First-principles data

Crystal & Space group & Theory & Remark & Electron drift mobility in the PV cell [cm2/V·s] & μ_h in the photovoltaic cell [cm2/V·s] \\
\hline
rhombohedral KSmO2 & R-3m & AMSET (on r2SCAN's bands) & - & 29.1 & 4.6 \\
cadmium tin phosphide chalcopyrite & - & AMSET (on r2SCAN's bands) & - & 3276.7 & 229.3 \\
Sb4Se3S3 & Pmc21 & AMSET (on r2SCAN's bands) & without piezoelectric scattering & 39.2 & 8.0 \\
orthorhombic ordered Mg0.5Zn0.5Te & Pmn21 & AMSET (on r2SCAN's bands) & - & 325.9 & 38.4 \\
orthorhombic ordered TlTe0.5S1.5 & Pnma & AMSET (on r2SCAN's bands) & - & 17.1 & 16.6 \\
orthorhombic BiInTe & Pnma & AMSET (on r2SCAN's bands) & - & 369.5 & 112.6 \\
tetragonal Cd4BeTe5 & I-4 & AMSET (on r2SCAN's bands) & - & 452.3 & 54.4 \\
orthorhombic rubidium tetrathiomolybdate & Pnma & AMSET (on r2SCAN's bands) & - & 5.0 & 2.7 \\